First-principles data

When HgZn2Sn2Te5 [Imm2] is calculated with r2SCAN meta-GGA, the E_form is -0.20 eV atom⁻¹.
When TaRh2Ni [P4/mmm] is calculated with PET-OMat-S (machine-learned potential), the E_form is -0.53 eV atom⁻¹.
We ran vdW-DF-cx on ordered In0.75Al0.25As0.5Sb0.5 [P3m1] (remark: doubtful: it includes the strain energy of another functional's geometry) and found that its E_form is -0.10 eV atom⁻¹.
We ran PET-MAD-S 1.6 (machine-learned potential) on ordered Rb0.5K1.5Po [P-4m2] and found that its E_form is -1.11 eV atom⁻¹.
When CaMg2Se2S [Imm2] is calculated with DFT-LDA (remark: doubtful: it includes the strain energy of another functional's geometry), the E_form is -1.61 eV atom⁻¹.
We ran DFT (PBEsol) on BaSn3Pd [I4mm] and found that its E_form is -0.71 eV atom⁻¹.
When Y3BiO4Se2 [Amm2] is calculated with DFT (PBEsol), the E_form is -2.61 eV atom⁻¹.
We ran HSE06 hybrid DFT on Fr6Se2IBr [P-6m2] and found that its E_form is -1.22 eV atom⁻¹.
When BaTiAs2O8 [P-3m1] is calculated with MS0 (remark: doubtful: it includes the strain energy of another functional's geometry), the E_form is -2.24 eV atom⁻¹.
We ran BEEF-vdW on IrAuIn2 [Fm-3m] and found that its E_form is 0.04 eV atom⁻¹.
When YAu5 [P4/mmm] is calculated with MS2, the E_form is -0.39 eV atom⁻¹.
When ordered Ge3.5Si2.5C [R3m] is calculated with optPBE-vdW, the E_form is 0.35 eV atom⁻¹.
We ran r2SCAN meta-GGA on ZnGeAs2 [R3m] and found that its E_form is -0.16 eV atom⁻¹. Experimentally, ZnGeAs2 (I-42d) has a formation enthalpy of -73.2 kJ/mol.
When Hf2InC [R-3m] is calculated with PET-OMat-S (machine-learned potential), the E_form is -0.73 eV atom⁻¹.
We ran PET-OMAD-S (machine-learned potential) on AgCuAu2 [Pmm2] and found that its E_form is -0.01 eV atom⁻¹.
When CdBi2Te2Se2 [C2] is calculated with PET-OMat-S (machine-learned potential), the E_form is -0.22 eV atom⁻¹.
We ran SevenNet-0 (machine-learned potential) on Rb2NaNbSe4 [I-42m] and found that its E_form is -1.07 eV atom⁻¹.
When Cd3SnS3Se [R3m] is calculated with BEEF-vdW (remark: doubtful: it includes the strain energy of another functional's geometry), the E_form is -0.50 eV atom⁻¹.
We ran HSE06 hybrid DFT on Sc6AlFeO2 [Fm-3m] (remark: doubtful: it includes the strain energy of another functional's geometry) and found that its E_form is -1.41 eV atom⁻¹.
When HfCo2Cu [P4/mmm] is calculated with DFT-LDA, the E_form is -0.26 eV atom⁻¹.
When NaYS2 [R3m] is calculated with rSCAN (remark: doubtful: it includes the strain energy of another functional's geometry), the E_form is -2.11 eV atom⁻¹.
We ran vdW-DF2 on Na2CdSbH [P4/mmm] and found that its E_form is -0.24 eV atom⁻¹.
We ran MACE-MPA-0 (machine-learned potential) on Au3Cu [Cmmm] and found that its E_form is 0.01 eV atom⁻¹. In experiments on Au3Cu (phase not stated), the formation enthalpy is -16.1 kJ/mol (298 K).
We ran rVV10 on ordered Mg0.25Cd0.25Zn0.5O [Pmm2] and found that its E_form is -1.76 eV atom⁻¹.
We ran DFT (PBEsol) on Ba2La4S7O [R3m] and found that its E_form is -2.24 eV atom⁻¹.
We ran r²SCAN+rVV10 on Mg2Co3Ga [R-3m] and found that its E_form is -0.14 eV atom⁻¹.
When SrPtGa [P63/mmc] is calculated with MS2, the E_form is -0.74 eV atom⁻¹.
We ran r²SCAN+D3(BJ)-ATM on SrMgPdSi2 [I-4m2] and found that its E_form is -0.60 eV atom⁻¹.
When Li3Te2 [P-3m1] is calculated with r2SCAN meta-GGA, the E_form is -0.90 eV atom⁻¹.
When MoV2B6 [P6/mmm] is calculated with WC, the E_form is -0.61 eV atom⁻¹.
We ran rVV10 on ordered BiSeI0.25Br0.75 [Cm] and found that its E_form is -0.66 eV atom⁻¹.
When Zr2TaB6 [P6/mmm] is calculated with MS1, the E_form is -0.87 eV atom⁻¹.